{"formula": "ZrS", "sg": "P-62m", "xc": "PBEsol", "density of states within about 0.2 eV of the Fermi level [states/eV per atom]": 0.332}
{"formula": "RbMgInBr6", "sg": "P312", "xc": "r2SCAN", "volume [Å³/atom]": 35.8}